PBEsol predicts that Sn₂ZnO₃ [Immm, no. 71] (remark: doubtful: it includes the strain energy of another functional's geometry) has a formation energy from the elements of -1.19 eV atom⁻¹.
PBE predicts that Li₆SbBi [P6̄m2, no. 187] has a formation energy from the elements of -0.59 eV atom⁻¹.
r2SCAN predicts that Sr₂RuSnO₆ [P4/mmm, no. 123] (remark: doubtful: it includes the strain energy of another functional's geometry) has a formation energy from the elements of -2.25 eV atom⁻¹.
PBEsol predicts that Hf2CoCu [P4/mmm] has a formation energy from the elements of -0.25 eV atom⁻¹.
LDA gives Pd₄GeGa [P6̄m2, no. 187] (remark: doubtful: it includes the strain energy of another functional's geometry) a formation energy from the elements of -0.54 eV atom⁻¹.
SevenNet-l3i5 (machine-learned potential) predicts that Li₄Ti₂PbSiO₁₀ [P4̄m2, no. 115] has a formation energy from the elements of -2.30 eV atom⁻¹.
PBE gives Sn₅S₉Se [P3m1, no. 156] (remark: doubtful: it includes the strain energy of another functional's geometry) a formation energy from the elements of -0.29 eV atom⁻¹.
revPBE+D3 predicts that a sheet of As2Se3 has a formation energy from the elements of -0.03 eV atom⁻¹.